Task: estimate the HSE06-D3(BJ)//r2SCAN+rVV10 result for the reaction O-H* + Ni(dmap)2 → O-Ni(dmap)* + Hdmap (Ni(dmap)2 = bis(1-dimethylamino-2-propoxo)nickel) on methylated amorphous SiO₂ with 2.8 Si-CH₃/nm² and 1.4 OH/nm² (model of SiOCH) (1.45 nm² cell) (remark: not checked against measurements; one patch of a glass that a learned potential made; the slab may have a lower form).
Answer: final-state energy with products adsorbed, relative to reactants at infinite separation -1.47 eV, ΔEr for non-interacting reactants going to non-interacting products -0.22 eV and desorption energy of the gaseous by-product 1.24 eV

Q: What does ωB97M-V//r2SCAN+rVV10 give for the reaction Hf(NMe2)4 → HfC8H24N4(H)* (in which the surface's O-H bond parts, with what it took from the surface in brackets; Hf(NMe2)4 = tetrakis(dimethylamido)hafnium) at a full inhibitor layer of (3-aminopropyl)triethoxysilane (bound by APTES + H* → SiC7H18NO2* + C2H6O; 1.7 per nm²) on a-HfO₂ (6.7 OH/nm²) (1.19 nm² cell) (remark: not checked against measurements; one patch of a glass that a learned potential made)?
A: The final-state energy with products adsorbed, relative to reactants at infinite separation is -0.80 eV.

Q: What does rev-vdW-DF2//r2SCAN+rVV10 give for the reaction C5H9O2* → C4H9* + CO2 at a full inhibitor layer of pivalic acid (bound by tBuCOOH → C5H9O2* + ½ H2; 3.9 per nm²) on bare (100) face of TiN (1.78 nm² cell) (remark: r2SCAN+rVV10 missed its lab check on layers' densities and losses)?
A: The reaction energy including product desorption is 2.57 eV.

Task: estimate the r2SCAN+rVV10 result for the reaction [C5H14NSi]* + HfCl4 → Cl* + [C5H14NSi]HfCl3* at a full inhibitor layer of (dimethylamino)trimethylsilane (bound by SiMe3(NMe2) → SiC5H14N* + ½ H2; 2.2 per nm²) on clean ruthenium (10-10) surface (0.92 nm² cell) (remark: not checked against measurements; a product has no bond to the surface, and might desorb; its electronic state is in doubt; r2SCAN+rVV10's magnetism here may be an artefact).
Answer: final-state energy with products adsorbed, relative to reactants at infinite separation -0.47 eV

Task: estimate the r2SCAN+rVV10 result for the reaction [C4H9S]* + HfCp(OMe)3 → OMe* + [C4H9S]Hf(C5H5)(OMe)2 (HfCp(OMe)3 = (cyclopentadienyl)trimethoxohafnium) at a full inhibitor layer of butanethiol (bound by BuSH → C4H9S* + ½ H2; 6.1 per nm²), less one molecule per cell, on clean copper (111) surface (1.48 nm² cell) (remark: not checked against measurements).
Answer: ΔEr for non-interacting reactants going to non-interacting products 1.77 eV

Task: estimate the r2SCAN+rVV10 result for the reaction Hf(NMe2)4 → C8H23HfN4* + H* (by C-H scission; Hf(NMe2)4 = tetrakis(dimethylamido)hafnium) at a full inhibitor layer of (dimethylamino)dimethyl(3,3,3-trifluoropropyl)silane (bound by SiMe2(C2H4CF3)(NMe2) → SiC6H13NF3* + CH3*; 1.3 per nm²) on clean tungsten (110) surface (1.48 nm² cell) (remark: not checked against measurements; the inhibitors move aside, over an unknown barrier).
Answer: final-state energy with products adsorbed, relative to reactants at infinite separation -1.25 eV